First-principles data

At the hybrid DFT (HSE06) level, an O vacancy near the SiO₂/4H-SiC interface on the polar basal-plane faces (3.1 Å into a-SiO₂ from interface 1 (a-SiO₂ on Si-face (0001) 4H-SiC), 2 Si neighbors) (remark: one site in one model; this method missed its lab check) shows a +2/0 CTL referenced to the 4H-SiC VBM of 0.63 eV, an EC − E(+2/0) for 4H-SiC of 2.50 eV, a Fermi level above the amorphous SiO₂ VBM at which charge states +2 and 0 have equal formation energy of 2.93 eV and a (+2/0) charge transition level below the CBM of amorphous SiO₂ of 4.54 eV.